Calculated properties

| Crystal | Case | Functional | Remark | Log10 of the prefactor of molecular desorption in s⁻¹ (250 °C) | Log10 of the rate constant of molecular desorption in s⁻¹ (150 °C) | Log10 of the rate constant of molecular desorption in s⁻¹ (250 °C) | Log10 of the rate constant of molecular desorption in s⁻¹ (350 °C) | Log10 of the rate constant of molecular desorption in s⁻¹ (450 °C) |
|---|---|---|---|---|---|---|---|---|
| bare Mo(110) | H2 adsorbed on a full inhibitor layer of acetylacetone (enol) (bound by Hacac → C5H7O2* + ½ H2; 3.3 per nm²), 1.54 nm² cell | transition-state theory on r2SCAN+rVV10 | this method missed its lab check on layers' densities and losses | 11.8 | 12.3 | 12.2 | 12.1 | 12.1 |
| AlN(0001), with NH2 on three in four of the top Al atoms and NH3 on the rest, carrying the product of Mo(CO)6 → Mo(CO)5* + CO | H2 adsorbed, A = 1.00 nm² per cell | transition-state theory on r2SCAN+rVV10 | not checked against measurements; the polar slab has an unscreened field | 11.9 | 12.0 | 12.0 | 12.0 | 11.9 |
| amorphous TiO2 with 4.1 OH per nm², carrying the product of O-H* + MoF6 → O-MoF5* + HF (with that O pulled off the surface in the product's settled form) | H2 adsorbed, A = 1.46 nm² per cell | transition-state theory on r2SCAN+rVV10 | not checked against measurements; one patch of a glass that a learned potential made; the precursor's own reaction is doubtful; the reference surface relaxed to a lower form | 11.5 | 12.2 | 12.1 | 12.0 | 11.9 |
| Cu (111), bare | H2 adsorbed on a full inhibitor layer of iodoethane (bound by EtI → C2H5* + I*; 2.7 per nm²), A = 1.48 nm² per cell | transition-state theory on r2SCAN+rVV10 | this method missed its lab check on layers' densities and losses | 11.8 | 12.3 | 12.3 | 12.2 | 12.1 |
| bare W(110) | H2 adsorbed on a full inhibitor layer of acetic acid (bound by AcOH → C2H3O2* + ½ H2; 7.4 per nm²), 1.48 nm² cell | transition-state theory on r2SCAN+rVV10 | this method missed its lab check on layers' densities and losses | 12.1 | 12.7 | 12.6 | 12.5 | 12.4 |
| methylated amorphous SiO2 (a model of SiOCH), with 2.8 Si-CH3 and 1.4 OH per nm², carrying the product of O-H* + Ru(PhEt)(Et-chd) → O-Ru(PhEt)(Et-chd·H)* | H2 adsorbed, A = 1.45 nm² per cell | transition-state theory on r2SCAN+rVV10 | not checked against measurements; one patch of a glass that a learned potential made; the slab may have a lower form | 11.7 | 12.1 | 12.1 | 12.0 | 11.9 |
| Si(100)-(2×1), with one H on each dimer atom, carrying the product of Mo(CO)6 → Mo(CO)5* + CO | H2 adsorbed, A = 1.18 nm² per cell | transition-state theory on r2SCAN+rVV10 | not checked against measurements | 12.0 | 12.4 | 12.3 | 12.3 | 12.2 |
| amorphous HfO2 surface bearing 6.7 OH groups per nm² | H2 adsorbed on a full inhibitor layer of trimethoxy(propyl)silane (bound by Si(nPr)(OMe)3 + H* → SiC5H13O2* + CH4O; 2.5 per nm²), A = 1.19 nm² per cell | transition-state theory on r2SCAN+rVV10 | this method missed its lab check on layers' densities and losses; one patch of a glass that a learned potential made; the reference surface relaxed to a lower form | 11.6 | 12.1 | 12.0 | 11.9 | 11.8 |